| Compound | Theory | Debye temperature from elastic wave velocities [K] |
|---|---|---|
| nickeline (nickel arsenide) | GGA-PBEsol | 360.3 |